Calculated properties

Calculations on the reaction MoF5* → MoF4* + F* on Mo(110) precovered with 3.6 C2H5 per nm² (1.12 nm² cell) with RPBE//rev-vdW-DF2 (remark: the clean surface's value is doubtful) yield a TS energy shift, covered minus clean surface, gas-referenced of 0.60 eV. With optB88-vdW//rev-vdW-DF2, we obtain for the reaction N2H4* → 2 NH2* on Ir(111) precovered with 1.2 (EtCp) per nm² (1.61 nm² surface supercell) (remark: the same calculation in rev-vdW-DF2 missed its lab check on clean surfaces' barriers; the clean surface's cell may differ in width) a TS energy shift, covered minus clean surface, gas-referenced of 0.43 eV.